Simulation summary

1. a-Al2O3 with an areal fluorine density of 7.2×10¹⁴ cm⁻², ligand transfer F* + GaCl3 → Cl* + GaFCl2, which hands Cl to a top Al atom (originally bonded to 2 O and 2 F), 1.11 nm² cell: rev-vdW-DF2//r²SCAN+rVV10 (remark: not checked against measurements; one patch of a glass that a learned potential made; the surface is metastable, as it has a lower form) adsorption energy before reaction (negative if bound) -1.22 eV, reaction energy (from the separated reactants to the separated products) 0.58 eV, reaction energy (from the separated reactants to the adsorbed products, before desorption) -0.22 eV, desorption energy of the gaseous product 0.81 eV